Computed values

At the r2SCAN meta-GGA level, hexagonal VPtSi (space group P6<sub>3</sub>/mmc) shows a net spin moment of 0.77 μ_B/atom.
According to DFT (PBEsol), GaB3N4 (space group P-43m) has a bulk elastic modulus of 316 GPa.
At the PET-MAD-S 1.6 (machine-learned potential) level, rhombohedral InGa<sub>3</sub>N<sub>2</sub>As<sub>2</sub> (space group R3m) shows a shear modulus (VRH average) of 34.15 GPa, a VRH Young's modulus of 90.68 GPa, an elastic modulus C<sub>11</sub> of 118.5 GPa, an elastic modulus C<sub>12</sub> of 57.10 GPa, an elastic modulus C<sub>13</sub> of 67.23 GPa and an elastic modulus C<sub>33</sub> of 195.1 GPa.
According to MACE-MPA-0 (machine-learned potential), tetragonal Sc<sub>2</sub>HfCu (space group P4/mmm) (+1% uniaxial strain along [001]) (remark: without LO-TO splitting) has a highest-frequency Γ mode without LO–TO splitting of 169 cm⁻¹.
At the SevenNet-0 (machine-learned potential) level, Mg4InGaSb2N8 (space group Pm) shows a ΔE<sub>f</sub> of -0.37 eV per atom.
According to HSE06 hybrid DFT, cubic TiTaMnNi (space group F-43m) (on the lattice of TiTaMnIr) has a density of states within about 0.2 eV of the Fermi energy of 0.126 states/eV per atom, a degree of spin polarisation around E<sub>F</sub> of 20.49 % and a maximum local spin moment of 1.167 Bohr magnetons.
At the DFT (PBEsol) level, tetragonal SiSn (space group P-4m2) shows a ΔE<sub>f</sub> of 0.15 eV per atom.
According to HSE06 hybrid DFT, rhombohedral BaPdHgGa (space group R3m) has a volume of 26.4 Å^3/atom.
According to GW (G₀W₀@r2SCAN), AlBNP (space group Pmc21) (+1.5% biaxial strain in the (100) plane) (remark: doubtful: the pseudopotential, basis or grid may have caused an error) has a calculated minimum direct energy gap of 2.192 eV.
According to MACE-MPA-0 (machine-learned potential), orthorhombic InB<sub>3</sub>Sb<sub>2</sub>As<sub>2</sub> (space group Amm2) has a lowest ω<sub>opt</sub>(Γ) (< 0 if imaginary) of 46.37 cm⁻¹.
According to DFT-LDA, monoclinic MgSnZn<sub>2</sub>Te<sub>4</sub> (space group C2/m) (remark: doubtful: it includes the strain energy of another functional's geometry) has a ΔE<sub>f</sub> of -0.32 eV per atom.
According to HSE06 hybrid DFT, orthorhombic V<sub>5</sub>Ir (space group Cmmm) has a density of states within about 0.2 eV of the Fermi energy of 0.539 states/eV per atom.